| Formula | Case | Method | Remark | Result |
|---|---|---|---|---|
| freestanding ZrO₂ membrane with (100) faces and 8 cation layers, derived from the tetragonal P42/nmc polymorph | planes indexed using lattice constants 3.6, 3.6, 5.2 Å, after adsorption of 3 H₂O on each face of the 37 Å² cell | LDA on r2SCAN+rVV10 geometries | the same calculation in r2SCAN+rVV10 missed its lab check; rough, as the bare film leaves this phase | average adsorption energy E_ads per H₂O molecule, referenced to the clean slab (negative if favourable) -1.498 eV |
| substrate-free HfO₂ film with a thickness of 2 cation layers, cut parallel to the (001) plane of the polar Pca21 crystal | polar axis [001], adsorbed F⁻ on the + face and O → F on the − face, 1 each per 26 Å², faces named by the polarization before relaxation | one-shot HSE06 on r2SCAN+rVV10 orbitals and geometries | not checked against measurements; the film left that phase as it relaxed, and what it became depends on the search; rough, as the bare film leaves this phase | per-pair energy of placing charges on the bare film's surfaces by reaction with HF and elimination of H₂O (negative means energetically favourable) -1.416 eV |
| substrate-free Hf₀.₅Zr₀.₅O₂ film with a thickness of 2 cation layers, cut parallel to the (001) plane of the polar Pca21 crystal | each surface loses 2 O per 26 Å² cell and gains 2 F per atom lost, polar direction c, Hf and Zr ordered in alternate layers, face polarities refer to the film as cut | r2SCAN on r2SCAN+rVV10 geometries | not checked against measurements; the film left that phase as it relaxed, and what it became depends on the search; rough, as the bare film leaves this phase | energy of the exchange reaction between the bare film and HF, evolving H₂O, per O replaced by 2 F (negative if exothermic) -2.448 eV |